Calculated properties

compound	space group	system	method	remark	electron effective mass [m₀]
Fr2NaFeCl6	Fm-3m	-	optPBE-vdW	-	3.60
scheelite lutetium niobate	I4<sub>1</sub>/a	-	r2SCAN meta-GGA	doubtful	2.30
Ba3Mg4Zn2Sb6	P31m	-	GGA-PBEsol	doubtful	0.12
Na<sub>3</sub>LiB<sub>4</sub>C<sub>4</sub>	P-6m2	-	GAM	doubtful: the gap is so narrow that the bands may be inverted	0.30
Ba2SrLu2O5Te	I4/mmm	-	r2SCAN meta-GGA	-	0.48
Ta<sub>3</sub>NbN<sub>4</sub>O<sub>4</sub>	C2	-	GGA-PBEsol	-	0.36
SnP<sub>2</sub>O<sub>6</sub>F<sub>2</sub>	P-3	-	r2SCAN meta-GGA	-	0.74
Rb<sub>2</sub>GeBr<sub>2</sub>I<sub>2</sub>	I4/mmm	-	r2SCAN meta-GGA	-	0.19
MgCuAgTiS4	I-4	-	HLE17	-	1.31
SrInAlTe<sub>4</sub>	P4/nbm	-	GGA-PBEsol	-	0.20
CdSr<sub>2</sub>Ca<sub>2</sub>O<sub>5</sub>	Cm	-	r2SCAN meta-GGA	-	0.42
BaMgGe	Pnma	-	r2SCAN meta-GGA	doubtful: the gap is so narrow that the bands may be inverted	0.47
Ca3MgNb2N6	P1	-	r2SCAN meta-GGA	-	0.96
Mg<sub>4</sub>SnTe<sub>2</sub>Se<sub>3</sub>	Cm	-	vdW-DF2	-	1.05
Li<sub>6</sub>Ac<sub>2</sub>AsP<sub>3</sub>	Cm	-	GGA-PBEsol	doubtful	0.26
Hf<sub>2</sub>SnS<sub>6</sub>	P-31m	sheet, thickness of 2 layers	HSE06+D3	-	0.36